## 4H-carborundum, silicon-site titanium (Ti<sub>Si</sub>), 4H polytype, charge -1, spin 1/2, on the quasi-cubic site of Si, about C1 symmetry
DD-PBE0 on HSE06 geometries results
remark: not fully relaxed; sensitive to the k-mesh
total carbon spin population: 0.10 electrons
total silicon spin population: 0.15 electrons
total titanium spin population: 0.76 electrons